DFT results

1. third intermediate in the aqueous cleavage of the Ge-O bond of Ge(OH)3-OGeH3 (a cluster model of GeO2) by H2O2 (keeping its O-O bond), 3 further explicit waters, etchant at 1 mol/L, associative path; at this point: adduct: B3LYP-D4/C-PCM distance between the central Ge and the leaving O 1.982 Å
2. second intermediate in the aqueous cleavage of the Ge-O bond of GeCl(OH)2-OGeH3 (a cluster model of GeO2) by H2O2 (keeping its O-O bond), 3 further explicit waters, etchant at 1 mol/L, associative path; at this point: adduct: B3LYP-D4/C-PCM distance between the central Ge and the leaving O 1.929 Å
3. first transition state in the aqueous cleavage of the Ge-O bond of Ge(OH)2F-OSiH3 (a cluster model of SiGe's oxide) by OH⁻, 3 further explicit waters, etchant at 1 mol/L, associative path; at this point: Ge-O forms and 2 H transfers: B3LYP-D4/C-PCM distance between the central Ge and the leaving O 1.787 Å, imaginary frequency (absolute value) 897 cm⁻¹, interatomic distance r(Ge-O) for the developing bond 2.109 Å, entering group–reaction centre–leaving group angle 87 deg
4. the first transition state in the aqueous cleavage of the Ge-O bond of Ge(OH)F2-OGe(OH)3 (a cluster model of GeO2) by H2O2 (keeping its O-O bond), 3 further explicit waters, etchant at 1 mol/L, associative path; at this point: Ge-O forms: B3LYP-D4/C-PCM distance between the central Ge and the leaving O 1.737 Å, imaginary frequency (absolute value) 109 cm⁻¹, interatomic distance r(Ge-O) for the developing bond 2.862 Å, entering group–reaction centre–leaving group angle 81 deg
5. first intermediate in the aqueous cleavage of the Ge-O bond of Ge(OH)3-OH by H3PO4, 3 further explicit waters, etchant at 1 mol/L, associative path; at this point: adduct: B3LYP-D4/C-PCM distance between the central Ge and the leaving O 1.828 Å
6. first intermediate in the aqueous cleavage of the Ge-O bond of Ge(OH)3-OGe(OH)3 (a cluster model of GeO2) by H2O2 (keeping its O-O bond), 3 further explicit waters, etchant at 1 mol/L, associative path; at this point: adduct: B3LYP-D4/C-PCM distance between the central Ge and the leaving O 1.825 Å
7. third intermediate in the aqueous cleavage of the Ge-O bond of GeF3-OSiH3 (a cluster model of SiGe's oxide) by OH⁻, 3 further explicit waters, etchant at 1 mol/L, associative path; at this point: adduct: B3LYP-D4/C-PCM distance between the central Ge and the leaving O 2.082 Å
8. the first transition state in the aqueous cleavage of the Ge-O bond of Ge(OH)3-OSiH3 (a cluster model of SiGe's oxide) by acetic acid, 3 further explicit waters, etchant at 1 mol/L, associative path; at this point: Ge-O forms and H transfer: B3LYP-D4/C-PCM distance between the central Ge and the leaving O 1.778 Å, imaginary frequency (absolute value) 471 cm⁻¹, interatomic distance r(Ge-O) for the developing bond 2.697 Å, entering group–reaction centre–leaving group angle 175 deg